Calculated properties

Crystal; Symmetry; Theory; Result
ordered LiBa0.5Sr0.5N; No. 164; HSE06; calculated Eg^dir 1.77 eV
NaCl-type zirconium monoarsenide; -; linear response in r2SCAN; λep (r2SCAN) 0.91
FK2P3Th2; No. 166; r2SCAN; "crystallographic density Dx 5.11 g/cm³; ΔE vs. competing phases 11 meV atom⁻¹; E_coh per atom 4.81 eV atom⁻¹"
BaLi4Zn4; No. 164; PBEsol; "frequency of the softest optical mode at the Brillouin-zone center 43 cm-1; maximum zone-center phonon frequency without the nonanalytic correction 378 cm-1; Ba vibrational wavenumber (in phase with its own images) 58 cm-1"
BaF6Pb2; No. 139; r2SCAN+rVV10; "crystallographic density Dx 6.89 g/cm³; ΔE vs. competing phases 15 meV atom⁻¹; E_coh per atom 4.65 eV atom⁻¹"
ordered Hg0.5Cd0.5O; No. 12; r2SCAN+D4; "smallest energy separation to the next band among states near the valence band maximum 0.25 eV; mh* along the lightest direction 0.79 m0; maximum eigenvalue of the hole effective-mass tensor 10.17 m0; energy separation to the next band at the valence band maximum 1.78 eV"
Br6CaHf; No. 148; r2SCAN+rVV10; "crystallographic density Dx 4.72 g/cm³; ΔE vs. competing phases 21 meV atom⁻¹; E_coh per atom 4.05 eV atom⁻¹"
CaH6TcTh; No. 216; r2SCAN; "crystallographic density Dx 6.42 g/cm³; ΔE vs. competing phases 26 meV atom⁻¹; E_coh per atom 3.66 eV atom⁻¹; density of states at the Fermi energy 0.53 per eV per atom"